MgZn3C4N8 in C2; PET-OMat-S (machine-learned potential); bulk elastic modulus: 67 GPa
ordered AlP$_{0.25}$As$_{0.5}$Sb$_{0.25}$ in I$\bar{4}$, No. 82; GFN1-xTB (tight binding); bulk elastic modulus: 70 GPa
BaAu$_{11}$Zn in C2/m, No. 12; PET-OMat-S (machine-learned potential); bulk elastic modulus: 96 GPa
Co5NiCu in R3m; PET-OMat-S (machine-learned potential); bulk elastic modulus: 177 GPa